Within rVV10, the neutral S vacancy (next to 1 Pt and 2 Ti) in TiPtS$_2$Se$_2$ (Pm, no. 6) (relative to the pure elements, supercell of 24 atoms) (remark: doubtful: the cells may differ in a second way, such as a distortion that only some of them made, so their differences needn't come from the stated change) is found to have a formation energy of 1.51 eV.

Within WC, the (1 1 0) surface plane of RuCuGa$_2$ (P4/mmm, no. 123) (6.6 Å slab) is found to have a work function of 4.66 eV.

The neutral O vacancy (site 2 of 3) in double perovskite La$_2$CoPtO$_6$ (relative to the pure elements, supercell of 40 atoms) was studied in DFT-HSE06 (remark: doubtful: it includes the strain energy of another functional's geometry), where its formation energy equals 2.78 eV.

The (110) surface of LaYAg2 (Fm-3m) (13.0 Å film) was studied in r2SCAN+SOC, where its work function equals 3.00 eV.

Within DFT (LDA), SnGeSe$_4$ (Pc, no. 7) is found to have a calculated widest gap near the Fermi level of 1.403 eV and a calculated gap between filled and empty levels of 1.403 eV.

UPTe (I4/mmm, no. 139) was studied in DFT-HSE06, where its density of states within about 0.4 eV of the Fermi level equals 0.352 states/eV per atom, its spin polarisation near the Fermi level equals 40.11 % and its largest spin moment on one atom equals 1.946 μB. Experiment gives it an ordered moment of 1.4 μB (UGeTe type, for U).

Within r2SCAN+D3(BJ)-ATM, IrAg2Zn8 (Immm) is found to have a volume of 14.7 Å³/atom.

Ra$_2$ZrO$_4$ (I4/mmm, no. 139) was studied in DFT-PBEsol, where its hole mass (harmonic mean over directions) equals 1.197 m_e, its shear modulus (Hill average) equals 51.31 GPa, its Young's modulus (Hill average) equals 133.0 GPa, its elastic constant C11 equals 214.0 GPa and its elastic constant C12 equals 60.82 GPa.

A S dopant on a N site in LaIr$_2$B$_2$N (I4/mmm, no. 139) (1/5 substitution) was studied in DFT-r2SCAN, where its lattice constant a equals 3.916 Å, its lattice constant c equals 10.38 Å, its mean distance from the doped site to its 2 nearest neighbours equals 2.108 Å and its change in volume per atom equals 3.660 %.

The (0 1 0) surface plane of SnGeTe$_2$ (Cm, no. 8) (10.7 Å slab) was studied in optPBE-vdW, where its electron affinity equals 4.30 eV.

KBiSSe (R3m, no. 160) was studied in PET-OMAD-S+D3(BJ) (machine-learned potential), where its elastic constant C44 equals 32.02 GPa, its Poisson's ratio (Hill average) equals 0.254, its longitudinal speed of sound in a polycrystal equals 3.657 km/s, its transverse speed of sound in a polycrystal equals 2.100 km/s and its elastic Debye temperature equals 232.1 K.

Within DFT-r2SCAN, Sn substituting for Ga (site 1 of 7) in Ga7P2Sb5 (Cm) (1 in 21) is found to have a lattice constant a of 7.349 Å, a lattice constant b of 4.230 Å, a lattice constant c of 24.24 Å, a mean distance from the doped site to its 4 nearest neighbours of 2.714 Å and a change in volume per atom of 1.698 %.

Within PET-OMAD-S (machine-learned potential), the (1 1 0) surface plane of Ni$_4$Si (I4/m, no. 87) (3.8 Å slab) is found to have a surface energy of 2.69 J/m2.

The (1 1 0) surface plane of YAg$_2$Al (Fm-3m, no. 225) (9.5 Å slab) was studied in DFT-HSE06, where its work function equals 3.58 eV.

The (0 1 0) surface plane of BaCaSi (Pnma, no. 62) (12.5 Å slab) was studied in DFT-HSE06, where its electron affinity equals 2.32 eV.

Within DFT-HSE06, Rb$_2$TlCl$_5$ (I4mm, no. 107) is found to have a calculated band gap of 3.48 eV.

The neutral Si vacancy (next to 4 C) in Si$_4$C$_3$Sn (R3m, no. 160) (32-atom simulation cell) was studied in DFT-r2SCAN, where its mean outward shift of the defect site's first shell of neighbours equals 0.272 Å and its largest shift of a host atom equals 0.296 Å.

Within DFT (LDA), ZrCo$_2$P$_2$ (I4/mmm, no. 139) is found to have a net magnetic moment of 0.15 μB/atom.

The (0 1 0) surface plane of strontium metatantalate (C2/m, no. 12) (7.7 Å slab) was studied in DFT-HSE06, where its surface energy equals 0.88 J/m2.

Within DFT-PBEsol, a neutral S-on-Sb antisite (3-fold site) in a sheet of Sb$_2$AsS$_2$ (30-atom simulation cell) is found to have a work function of 3.61 eV.

Ca$_2$Pd$_4$SnGe$_3$ (P-4m2, no. 115) was studied in DFT-HSE06, where its density of states within about 0.4 eV of the Fermi level equals 0.389 states/eV per atom.

The (101) surface of CuSn4 (P4/nbm) (8.6 Å film) was studied in N12 (remark: doubtful), where its density of states within about 0.2 eV of the Fermi level equals 0.394 states/eV per atom.

A neutral Al-on-Ga antisite (site 3 of 4) in Ga2AlPSb2 (P1) (36-atom cell, from the pure elements) was studied in DFT-HSE06 (remark: doubtful: it includes the strain energy of another functional's geometry), where its formation energy equals -0.25 eV.

The (111) surface of NiCd3 (Pm-3m) (7.1 Å film) was studied in DFT-PBEsol, where its surface energy equals 0.74 J/m2.

Within RS-DDH, a Zn dopant on a Ga site in Ga$_2$Ti$_2$O$_7$ (P2$_1$/c, no. 14) (1/8 substitution) (remark: doubtful) is found to have a calculated widest gap near the Fermi level of 3.015 eV.

Within DFT-r2SCAN, a Cu dopant on a Pd site (site 2 of 3) in Lu$_3$Pd$_4$ (R-3, no. 148) (1/16 substitution) is found to have a substitution energy of 1.39 eV.

Within DFT-r2SCAN, a (10-10)-cut slab of AuBi (ca. 12 Å thick, outermost bismuth exchanged for lead) is found to have a work function of 3.88 eV.

Zr$_2$TiGeO$_8$ (Cmm2, no. 35) was studied in r2SCANh, where its calculated widest gap near the Fermi level equals 3.496 eV and its calculated gap between filled and empty levels equals 3.496 eV.

Within PET-OMat-S (machine-learned potential), V$_2$Se$_3$ (P-1, no. 2) (remark: not the ground state) is found to have a formation energy of -0.72 eV/atom.

Within MS-PBEl, the neutral Y vacancy in Y$_2$TiPd$_9$ (P4/mmm, no. 123) (relative to the pure elements, supercell of 24 atoms) (remark: doubtful: it includes the strain energy of another functional's geometry) is found to have a formation energy of 5.50 eV.

ScClI$_2$ (C2/m, no. 12) was studied in PET-OMat-S+D3(BJ) (machine-learned potential), where its formation energy equals -1.85 eV/atom.

Within SevenNet-0 (machine-learned potential), the (1 0 0) surface plane of Ir$_8$Rh (I4/mmm, no. 139) (12.2 Å slab) is found to have a surface energy of 2.91 J/m2.